## As replacing Si at the (112)[1-10] STGB in C11b MoSi2, one impurity atom per 0.82 nm²
RPBE results
remark: not checked against measurements; the solute relaxes over 1 Å off that site
E_seg,min (from a substitutional site in bulk MoSi2, negative if bound): -0.64 eV